Relaxed structures from a DFT study of W on Si's site at the Lomer edge dislocation in Si (Fd-3m)

They can include metastable forms and reference structures, such as a clean host or a free molecule. Learned potentials proposed many of the starting structures, and made any amorphous part.

The defect in the dipole's cell (Si559W, charge -2), relaxed in r2SCAN with forces of up to 0.14 eV/Å left:
560
Lattice="19.118 -19.3038 -1.9265 19.1181 19.3038 1.9234 0 0 15.3992" pbc="T T T"
Si 19.193 -17.246 -0.002
Si 21.213 -15.865 -0.002
Si 17.381 -15.841 -0.002
Si 15.885 -11.678 -0.003
Si 19.625 -11.736 -0.003
Si 23.47 -11.732 -0.003
Si 12.104 -11.572 -0.011
Si 25.452 -10.367 -0.003
Si 14.031 -10.302 -0.006
Si 17.778 -10.315 -0.003
Si 21.552 -10.344 -0.003
Si 8.277 -6.477 -0.003
Si 12.114 -6.483 -0.004
Si 15.838 -6.302 -0.002
Si 19.55 -6.183 -0.002
Si 23.41 -6.163 -0.004
Si 27.356 -6.038 -0.002
Si 31.276 -6.04 -0.001
Si 10.198 -5.241 -0.002
Si 6.496 -5.023 -0.002
Si 13.9 -5.028 -0.002
Si 17.595 -4.807 -0.003
Si 21.417 -4.791 -0.005
Si 25.301 -4.733 -0.004
Si 33.335 -4.736 -0.001
Si 29.321 -4.578 -0.001
Si 9.017 -1.24 -0.001
Si 11.404 -1.238 -0.001
Si 5.415 -0.764 0
Si 15.011 -0.76 -0.003
Si 1.539 -0.706 -0.001
Si 18.898 -0.681 -0.019
Si 35.897 -0.662 -0.004
Si 26.714 -0.591 0.031
Si 31.952 -0.542 -0.004
Si 18.847 -18.591 1.923
Si 17.574 -14.482 1.923
Si 21.393 -14.493 1.923
Si 19.528 -13.104 1.923
Si 23.397 -13.134 1.923
Si 15.82 -12.988 1.925
Si 10.171 -9.052 1.905
Si 14.044 -9.014 1.919
Si 17.786 -8.976 1.922
Si 21.556 -8.95 1.921
Si 25.452 -8.932 1.923
Si 29.312 -8.926 1.923
Si 8.262 -7.752 1.923
Si 12.105 -7.773 1.914
Si 15.891 -7.622 1.921
Si 19.635 -7.554 1.921
Si 23.477 -7.566 1.921
Si 27.38 -7.483 1.922
Si 10.207 -3.993 1.923
Si 6.593 -3.721 1.924
Si 13.819 -3.725 1.925
Si 17.421 -3.439 1.915
Si 21.26 -3.385 1.895
Si 25.187 -3.331 1.917
Si 33.461 -3.336 1.923
Si 29.329 -3.128 1.933
Si 8.517 -2.477 1.923
Si 11.896 -2.477 1.924
Si 4.993 -2.099 1.925
Si 15.423 -2.1 1.923
Si 19.238 -2.028 1.911
Si 23.113 -1.959 1.888
Si 35.568 -2.017 1.922
Si 27.104 -1.921 1.944
Si 31.566 -1.893 1.923
Si 7.945 1.897 1.924
Si 12.46 1.897 1.924
Si 3.938 2.024 1.925
Si 16.454 2.031 1.923
Si 24.088 2.047 1.917
Si 20.31 2.078 1.93
Si 34.51 2.102 1.921
Si 27.603 2.458 1.911
Si 30.988 2.479 1.922
Si 10.204 3.111 1.924
Si 6.047 3.343 1.924
Si 14.353 3.347 1.925
Si 18.294 3.446 1.924
Si 22.126 3.466 1.91
Si 25.668 3.692 1.9
Si 32.91 3.724 1.923
Si 29.287 3.98 1.917
Si 8.259 7.484 1.924
Si 12.128 7.485 1.925
Si 16.03 7.577 1.927
Si 19.853 7.593 1.942
Si 23.615 7.615 1.919
Si 27.326 7.666 1.873
Si 10.195 8.928 1.925
Si 14.055 8.937 1.925
Si 17.937 8.979 1.934
Si 21.723 8.98 1.921
Si 25.453 9.002 1.921
Si 29.263 8.956 1.898
Si 23.685 12.993 1.922
Si 16.108 13.143 1.926
Si 19.977 13.111 1.924
Si 18.113 14.501 1.924
Si 21.931 14.488 1.924
Si 19.195 -17.246 3.848
Si 21.215 -15.865 3.848
Si 17.384 -15.839 3.848
Si 19.628 -11.734 3.848
Si 23.472 -11.73 3.848
Si 12.117 -11.562 3.849
Si 25.453 -10.367 3.848
Si 14.042 -10.294 3.85
Si 21.554 -10.34 3.848
Si 8.282 -6.477 3.849
Si 12.106 -6.499 3.848
Si 15.837 -6.303 3.845
Si 19.554 -6.171 3.836
Si 23.405 -6.162 3.845
Si 27.353 -6.037 3.846
Si 10.201 -5.24 3.849
Si 6.498 -5.026 3.849
Si 13.893 -5.038 3.847
Si 17.594 -4.802 3.842
Si 21.423 -4.773 3.83
Si 25.295 -4.734 3.844
Si 33.333 -4.733 3.848
Si 9.014 -1.243 3.849
Si 11.399 -1.242 3.849
Si 5.415 -0.764 3.85
Si 14.996 -0.764 3.847
Si 1.541 -0.706 3.849
Si 18.865 -0.702 3.845
Si 22.731 -0.667 3.849
Si 35.9 -0.662 3.847
Si 31.954 -0.54 3.848
Si 7.553 0.544 3.849
Si 12.858 0.548 3.849
Si 3.606 0.669 3.85
Si 16.798 0.68 3.848
Si 20.67 0.725 3.847
Si 34.09 0.769 3.847
Si 28.111 1.24 3.844
Si 30.493 1.246 3.847
Si 10.199 4.574 3.849
Si 6.173 4.742 3.849
Si 14.219 4.745 3.849
Si 18.107 4.813 3.85
Si 21.921 4.816 3.841
Si 25.589 4.996 3.835
Si 33.009 5.027 3.847
Si 29.297 5.228 3.843
Si 8.237 6.037 3.849
Si 12.16 6.04 3.849
Si 19.97 6.202 3.848
Si 23.675 6.306 3.846
Si 27.367 6.451 3.839
Si 31.217 6.466 3.845
Si 21.726 10.318 3.846
Si 25.46 10.287 3.846
Si 19.88 11.742 3.849
Si 23.616 11.678 3.846
Si 12.133 11.819 3.85
Si 22.122 15.845 3.848
Si 18.292 15.873 3.849
Si 20.311 17.253 3.848
Si 15.893 -11.673 3.85
Si 17.785 -10.308 3.851
Si 31.278 -6.043 3.851
Si 29.324 -4.585 3.852
Si 26.669 -0.56 3.853
Si 24.535 0.763 3.861
Si 16.109 6.175 3.85
Si 14.055 10.372 3.851
Si 17.946 10.362 3.857
Si 16.03 11.745 3.853
Si 18.847 -18.591 5.773
Si 17.574 -14.482 5.774
Si 21.393 -14.493 5.773
Si 19.528 -13.104 5.773
Si 23.397 -13.134 5.772
Si 15.819 -12.989 5.774
Si 10.172 -9.05 5.793
Si 14.048 -9.01 5.778
Si 17.795 -8.963 5.774
Si 21.556 -8.946 5.773
Si 25.451 -8.93 5.772
Si 29.311 -8.925 5.772
Si 8.263 -7.752 5.776
Si 12.107 -7.771 5.783
Si 15.895 -7.614 5.776
Si 23.477 -7.562 5.772
Si 19.645 -7.533 5.773
Si 27.379 -7.481 5.772
Si 10.204 -3.994 5.775
Si 6.591 -3.722 5.774
Si 13.813 -3.727 5.771
Si 17.406 -3.451 5.772
Si 21.227 -3.428 5.772
Si 25.171 -3.344 5.772
Si 33.459 -3.336 5.773
Si 29.315 -3.119 5.772
Si 8.515 -2.478 5.773
Si 11.893 -2.478 5.774
Si 4.992 -2.099 5.774
Si 15.415 -2.103 5.772
Si 19.217 -2.045 5.773
Si 23.075 -2.029 5.772
Si 35.568 -2.017 5.772
Si 27.07 -1.904 5.771
Si 31.563 -1.893 5.772
Si 7.946 1.896 5.774
Si 12.458 1.897 5.774
Si 3.939 2.024 5.774
Si 16.449 2.029 5.773
Si 20.302 2.063 5.773
Si 24.085 2.098 5.771
Si 34.514 2.103 5.771
Si 27.61 2.469 5.772
Si 30.991 2.478 5.773
Si 10.203 3.111 5.774
Si 6.048 3.343 5.774
Si 14.351 3.347 5.774
Si 18.291 3.442 5.774
Si 22.11 3.468 5.773
Si 25.686 3.712 5.772
Si 32.913 3.724 5.772
Si 29.296 3.987 5.772
Si 8.26 7.484 5.774
Si 12.13 7.484 5.775
Si 16.033 7.574 5.774
Si 19.874 7.566 5.774
Si 23.609 7.617 5.773
Si 27.363 7.723 5.773
Si 10.197 8.928 5.774
Si 14.058 8.935 5.774
Si 17.951 8.962 5.774
Si 21.723 8.983 5.773
Si 25.452 9.005 5.773
Si 29.294 8.994 5.773
Si 23.687 12.992 5.772
Si 16.105 13.149 5.774
Si 19.979 13.111 5.773
Si 18.114 14.501 5.773
Si 21.933 14.487 5.773
Si 19.193 -17.246 7.699
Si 21.213 -15.866 7.698
Si 17.381 -15.841 7.698
Si 15.887 -11.674 7.698
Si 19.625 -11.735 7.698
Si 23.47 -11.73 7.697
Si 12.105 -11.571 7.708
Si 25.452 -10.367 7.697
Si 14.032 -10.3 7.702
Si 17.781 -10.31 7.696
Si 21.551 -10.341 7.697
Si 8.278 -6.476 7.702
Si 12.116 -6.482 7.702
Si 15.841 -6.298 7.703
Si 19.556 -6.17 7.71
Si 23.406 -6.162 7.699
Si 27.354 -6.037 7.698
Si 31.278 -6.043 7.693
Si 10.199 -5.24 7.701
Si 6.496 -5.023 7.7
Si 13.901 -5.026 7.701
Si 17.597 -4.799 7.704
Si 21.424 -4.773 7.715
Si 25.296 -4.734 7.7
Si 33.335 -4.737 7.696
Si 29.324 -4.585 7.692
Si 9.015 -1.243 7.698
Si 11.399 -1.241 7.699
Si 5.416 -0.764 7.699
Si 14.996 -0.765 7.698
Si 1.541 -0.706 7.699
Si 18.865 -0.702 7.701
Si 22.731 -0.667 7.695
Si 35.9 -0.663 7.697
Si 26.67 -0.561 7.69
Si 31.954 -0.54 7.696
Si 7.553 0.544 7.699
Si 12.859 0.548 7.699
Si 3.607 0.669 7.699
Si 16.798 0.68 7.698
Si 20.67 0.725 7.699
Si 24.536 0.763 7.679
Si 34.09 0.769 7.696
Si 28.111 1.24 7.699
Si 30.493 1.246 7.698
Si 10.199 4.574 7.699
Si 6.173 4.742 7.699
Si 14.22 4.745 7.699
Si 18.107 4.812 7.698
Si 21.921 4.815 7.705
Si 25.589 4.996 7.709
Si 33.008 5.026 7.698
Si 29.296 5.228 7.702
Si 8.237 6.036 7.699
Si 12.16 6.039 7.699
Si 16.109 6.174 7.698
Si 19.97 6.201 7.699
Si 23.675 6.306 7.699
Si 27.367 6.45 7.706
Si 31.217 6.466 7.699
Si 21.726 10.318 7.7
Si 25.46 10.288 7.699
Si 14.057 10.369 7.698
Si 17.946 10.362 7.691
Si 16.031 11.745 7.695
Si 19.88 11.742 7.698
Si 23.617 11.678 7.699
Si 12.136 11.814 7.699
Si 22.121 15.845 7.698
Si 18.292 15.872 7.698
Si 20.311 17.252 7.698
Si 18.844 -18.592 9.623
Si 17.564 -14.483 9.623
Si 21.389 -14.493 9.623
Si 19.522 -13.105 9.623
Si 23.394 -13.134 9.622
Si 15.808 -12.991 9.623
Si 10.177 -9.039 9.63
Si 14.047 -9.01 9.625
Si 17.787 -8.976 9.624
Si 21.557 -8.95 9.623
Si 25.452 -8.931 9.622
Si 29.312 -8.926 9.622
Si 8.258 -7.755 9.626
Si 12.111 -7.764 9.626
Si 15.893 -7.619 9.625
Si 19.636 -7.554 9.625
Si 23.478 -7.565 9.623
Si 27.381 -7.483 9.622
Si 10.206 -3.991 9.625
Si 6.593 -3.72 9.625
Si 13.822 -3.719 9.626
Si 17.423 -3.438 9.631
Si 21.261 -3.384 9.65
Si 25.187 -3.33 9.626
Si 33.462 -3.338 9.621
Si 29.329 -3.128 9.611
Si 8.517 -2.476 9.625
Si 11.897 -2.476 9.625
Si 4.992 -2.098 9.625
Si 15.426 -2.096 9.625
Si 19.239 -2.027 9.636
Si 35.568 -2.017 9.622
Si 27.106 -1.921 9.599
Si 31.567 -1.894 9.62
Si 7.946 1.897 9.624
Si 12.461 1.896 9.624
Si 3.939 2.024 9.624
Si 16.455 2.03 9.625
Si 24.09 2.045 9.624
Si 20.311 2.078 9.617
Si 34.51 2.102 9.622
Si 27.603 2.458 9.632
Si 30.988 2.478 9.624
Si 10.204 3.111 9.625
Si 6.047 3.343 9.623
Si 14.353 3.347 9.624
Si 18.294 3.446 9.624
Si 22.128 3.464 9.636
Si 25.669 3.692 9.644
Si 32.91 3.723 9.622
Si 29.287 3.98 9.628
Si 8.258 7.484 9.623
Si 12.128 7.485 9.623
Si 16.031 7.575 9.622
Si 19.854 7.593 9.605
Si 23.615 7.614 9.627
Si 10.195 8.928 9.623
Si 14.055 8.936 9.623
Si 17.938 8.978 9.613
Si 21.723 8.98 9.625
Si 25.453 9.002 9.624
Si 29.263 8.956 9.646
Si 23.685 12.994 9.624
Si 16.108 13.143 9.622
Si 19.977 13.111 9.623
Si 18.113 14.501 9.623
Si 21.931 14.488 9.623
Si 23.114 -1.958 9.657
Si 27.326 7.666 9.671
Si 19.179 -17.244 11.548
Si 21.204 -15.865 11.547
Si 17.361 -15.841 11.547
Si 15.887 -11.678 11.548
Si 19.625 -11.736 11.548
Si 23.471 -11.732 11.547
Si 12.109 -11.566 11.548
Si 25.452 -10.367 11.547
Si 14.036 -10.299 11.548
Si 17.779 -10.315 11.548
Si 21.553 -10.344 11.547
Si 8.277 -6.475 11.549
Si 12.114 -6.482 11.549
Si 15.838 -6.302 11.549
Si 19.55 -6.183 11.547
Si 23.41 -6.163 11.547
Si 27.356 -6.038 11.547
Si 31.276 -6.04 11.546
Si 10.198 -5.239 11.549
Si 6.495 -5.023 11.549
Si 13.9 -5.028 11.549
Si 17.596 -4.806 11.549
Si 21.417 -4.79 11.549
Si 25.301 -4.732 11.548
Si 33.335 -4.736 11.547
Si 29.321 -4.578 11.546
Si 9.018 -1.24 11.549
Si 11.404 -1.238 11.55
Si 5.415 -0.764 11.55
Si 1.539 -0.706 11.55
Si 35.897 -0.663 11.547
Si 26.715 -0.593 11.512
Si 31.952 -0.543 11.547
Si 7.553 0.545 11.549
Si 12.868 0.55 11.55
Si 3.605 0.669 11.549
Si 34.084 0.765 11.546
Si 30.495 1.245 11.549
Si 10.197 4.575 11.549
Si 6.17 4.742 11.548
Si 14.216 4.747 11.548
Si 18.101 4.822 11.544
Si 21.867 4.883 11.512
Si 32.993 5.026 11.547
Si 8.235 6.037 11.549
Si 12.157 6.04 11.548
Si 16.102 6.178 11.55
Si 19.932 6.247 11.527
Si 23.682 6.286 11.545
Si 21.722 10.319 11.548
Si 14.055 10.372 11.547
Si 17.947 10.359 11.546
Si 16.031 11.743 11.548
Si 19.878 11.743 11.548
Si 23.614 11.678 11.548
Si 12.133 11.819 11.547
Si 22.121 15.846 11.548
Si 18.292 15.872 11.549
Si 20.311 17.253 11.548
Si 15.013 -0.757 11.55
Si 18.901 -0.681 11.567
Si 22.764 -0.59 11.611
Si 16.819 0.689 11.553
Si 20.7 0.778 11.558
Si 24.681 0.813 11.575
Si 28.12 1.225 11.558
Si 29.261 5.212 11.562
Si 27.273 6.34 11.595
Si 31.189 6.452 11.555
Si 25.453 10.284 11.552
Si 25.49 4.819 11.675
Si 18.844 -18.591 13.473
Si 17.564 -14.484 13.471
Si 21.389 -14.494 13.472
Si 19.522 -13.106 13.472
Si 23.394 -13.135 13.472
Si 15.807 -12.993 13.472
Si 10.177 -9.039 13.467
Si 14.047 -9.011 13.472
Si 17.789 -8.975 13.472
Si 21.559 -8.951 13.472
Si 25.454 -8.932 13.472
Si 29.313 -8.925 13.472
Si 8.258 -7.754 13.472
Si 12.111 -7.765 13.471
Si 15.894 -7.62 13.473
Si 19.639 -7.553 13.472
Si 23.48 -7.566 13.471
Si 27.382 -7.483 13.472
Si 10.205 -3.991 13.473
Si 6.593 -3.719 13.474
Si 13.819 -3.72 13.473
Si 17.415 -3.447 13.472
Si 21.236 -3.423 13.472
Si 25.191 -3.331 13.472
Si 33.461 -3.339 13.472
Si 29.319 -3.12 13.472
Si 8.517 -2.475 13.473
Si 11.896 -2.477 13.474
Si 4.992 -2.098 13.474
Si 15.425 -2.099 13.473
Si 19.233 -2.047 13.473
Si 23.09 -2.021 13.473
Si 35.568 -2.019 13.472
Si 27.094 -1.898 13.472
Si 31.565 -1.896 13.472
W 23.369 1.49 13.467
Si 7.944 1.897 13.474
Si 12.467 1.899 13.474
Si 3.933 2.025 13.474
Si 16.476 2.04 13.474
Si 20.38 2.145 13.474
Si 34.479 2.107 13.471
Si 27.449 2.422 13.471
Si 30.93 2.495 13.472
Si 10.205 3.111 13.474
Si 25.226 3.2 13.472
Si 6.044 3.343 13.473
Si 14.36 3.352 13.474
Si 18.314 3.467 13.475
Si 22.142 3.66 13.474
Si 32.869 3.726 13.471
Si 29.167 3.942 13.472
Si 8.258 7.484 13.473
Si 12.129 7.485 13.474
Si 16.029 7.578 13.474
Si 19.859 7.585 13.473
Si 23.6 7.602 13.472
Si 27.342 7.686 13.472
Si 10.195 8.928 13.474
Si 14.053 8.939 13.474
Si 17.942 8.973 13.474
Si 21.722 8.982 13.472
Si 25.444 8.99 13.472
Si 29.274 8.97 13.472
Si 23.684 12.994 13.472
Si 16.108 13.143 13.473
Si 19.976 13.111 13.473
Si 18.112 14.5 13.473
Si 21.931 14.488 13.473
Si 22.762 -0.588 15.335
Si 25.49 4.82 15.268
Si 27.273 6.34 15.349
Si 7.553 0.545 15.399
Si 12.867 0.55 15.398
Si 3.605 0.669 15.399
Si 16.817 0.688 15.395
Si 20.698 0.776 15.389
Si 24.677 0.815 15.364
Si 34.084 0.766 15.396
Si 28.121 1.225 15.385
Si 30.495 1.246 15.396
Si 10.197 4.575 15.398
Si 6.17 4.742 15.398
Si 14.216 4.747 15.4
Si 18.101 4.824 15.405
Si 21.866 4.886 15.435
Si 32.992 5.024 15.395
Si 29.261 5.212 15.381
Si 8.234 6.037 15.398
Si 12.157 6.04 15.399
Si 16.101 6.179 15.399
Si 19.931 6.248 15.419
Si 23.682 6.288 15.4
Si 31.189 6.451 15.388
Si 21.722 10.319 15.397
Si 25.453 10.284 15.393
Si 14.055 10.372 15.399
Si 17.947 10.359 15.401
Si 16.032 11.743 15.4
Si 19.878 11.743 15.398
Si 23.614 11.678 15.396
Si 12.134 11.82 15.399
Si 22.121 15.845 15.398
Si 18.292 15.872 15.398
Si 20.311 17.252 15.398
